Substitutional Cl on the O site (Cl$_\text{O}$) (site 1 of 2) in Ac1 Bi1 Cd2 O6 (R3, rhombohedral) (substitution level 1/18) was studied in GGA-PBEsol (remark: doubtful: the moment doesn't fit the electron count, so bands are partly filled on this k-mesh), where its total spin magnetic moment of the cell equals 0.875 μ_B and its largest on-site spin moment equals 0.174 μ_B.
LiAuHg4In2S8 (Pm) was studied in AK13, where its CBM effective mass equals 0.35 m0.
Cu4 S1 Sb4 Se3 Te4 (Pm, monoclinic) was studied in rev-vdW-DF2, where its average bond length from Se to its 3 closest atoms equals 2.810 Å and its average bond length from S to its 3 closest atoms equals 2.688 Å.
Substitutional Co on the Ni site (Co$_\text{Ni}$) (6-fold site) in Ag1 Al3 Ni2 (P3m1, trigonal) (substitution level 1/8) was studied in GGA-PBEsol, where its substitutional energy equals 0.29 eV.
A (11-20)-oriented surface of Bi1 Na1 Rb1 Tl1 (R3m, rhombohedral) (d$_{slab}$ = 5.3 Å) was studied in DFT-LDA, where its ionization potential equals 2.18 eV.
Within HSE, In1 Rh5 Ta4 (P4/mmm, tetragonal) is found to have a N(E) within ~0.2 eV of E$_F$ of 0.583 states/eV per atom.
Within HISS, a (110)-oriented surface of Co2 Ge1 Ru1 Si2 (P4mm, tetragonal) (d$_{slab}$ = 6.1 Å) (remark: doubtful) is found to have a work function φ of 4.64 eV.
Substitutional Ni on the Fe site (Ni$_\text{Fe}$) in Fe1 Pd7 (Fm-3m, cubic) (substitution level 1/4) was studied in DFT-LDA, where its substitutional energy equals 0.35 eV.
Ir3Ru (Fmmm) was studied in GGA-PBEsol, where its average volume per atom equals 13.9 Å³/atom.
Substitutional As on the Zn site (As$_\text{Zn}$) in kesterite-type copper zinc tin sulphide (substitution level 1/4) was studied in HSE, where its calculated largest energy gap near the Fermi level equals 1.117 eV and its calculated gap between the highest occupied and lowest unoccupied levels equals 0.000 eV.
Cu5 Ge1 Pd6 (Immm, orthorhombic) was studied in optPBE-vdW, where its N(E) within ~0.4 eV of E$_F$ equals 0.288 states/eV per atom.
Within HSE, Ag1 Co2 Ni1 (I4/mmm, tetragonal) (remark: doubtful: it includes the strain energy of another functional's geometry) is found to have an enthalpy of formation of 0.16 eV atom⁻¹.